DFT results

According to CHGNet 0.3.0 (machine-learned potential), Pb$_{2}$UCoO$_{6}$ (Fm$\bar{3}$m) has an atomic volume of 14.3 Å^3/atom.
According to PET-OMat-S+D3(BJ) (machine-learned potential), a neutral selenium vacancy (site 4 of 4) in HfPt$_{4}$S$_{2}$Se$_{8}$ (P$\bar{3}$m1) (45-atom host supercell, chemical potentials taken from the elemental phases) has an E$_{form}$ of 2.08 eV.
According to r²SCAN+SOC, Cu substituting for Zn in La6CoZn2 (P-62m) (1 in 6) has a density of states N(E) averaged over approximately E$_{F}$ ± 0.4 eV of 1.128 states/eV per atom.
At the HSE06 level, the (010) face of ordered Mg$_{0.5}$Hg$_{0.5}$S (Pna2$_{1}$) (d$_{slab}$ = 8.1 Å) shows a calculated band gap of 2.96 eV.
At the HSE06 level, the (010) face of HPbOI (Pnma) (d$_{slab}$ = 10.4 Å) shows a calculated band gap of 3.68 eV.
According to HSE06, Fe$_{2}$CoPd$_{3}$ (P4/mmm) has a density of states N(E) averaged over approximately E$_{F}$ ± 0.2 eV of 0.457 states/eV per atom, a DOS spin polarization near E$_{F}$ of -58.06 % and a largest on-site spin moment of 3.465 μ_B.
According to r²SCAN+SOC, a neutral sulfur vacancy (site 2 of 3) in NbWS$_{3}$Te (Pm) (supercell of 36 atoms) has a density of states N(E) averaged over approximately E$_{F}$ ± 0.4 eV of 0.381 states/eV per atom.
At the r²SCAN level, SrPt$_{2}$CuSi$_{2}$ (P$\bar{3}$m1) shows an atomic volume of 18.2 Å^3/atom.
According to HSE06, Co substituting for Rh in Mg3Rh3In (R-3m) (8.33% Co) has a density of states N(E) averaged over approximately E$_{F}$ ± 0.4 eV of 0.245 states/eV per atom.
According to LDA, a bismuth-for-sulfur substitution (site 4 of 4) in Hf$_{2}$SnS$_{4}$Se$_{2}$ (P3m1) (1 of 16 replaced) (remark: doubtful: it includes the strain energy of another functional's geometry) has a ΔE$_{sub}$ of 3.21 eV.
According to TM, YIn$_{5}$O$_{9}$ (Cm) (remark: doubtful: it includes the strain energy of another functional's geometry) has an energy of mixing ΔE$_{mix}$ (reference states: Y$_{2}$O$_{3}$ and In$_{2}$O$_{3}$, both in space group C2/m) of 1.493 meV/atom.
At the PBEsol level, Sr2TiMnSe6 (P-3m1) shows a net magnetic moment μ of 0.28 μB/atom.
According to r²SCAN, Sb substituting for Pt in L12 Pt3In (Pm-3m) (1 in 24) has a density of states N(E) averaged over approximately E$_{F}$ ± 0.4 eV of 0.445 states/eV per atom.
According to vdW-DF3-opt1, the (100) surface of Zr2PtGe (P21/m) (10.2 Å film) has an E$_{vac}$ − E$_{F}$ of 4.04 eV.
According to r²SCAN+SOC, Sr$_{2}$CuO$_{3}$ (Immm) has a density of states N(E) averaged over approximately E$_{F}$ ± 0.4 eV of 0.126 states/eV per atom.
According to r²SCAN+SOC, Mg$_{7}$Y$_{3}$Ru (P6$_{3}$/mmc) has a density of states N(E) averaged over approximately E$_{F}$ ± 0.4 eV of 0.600 states/eV per atom.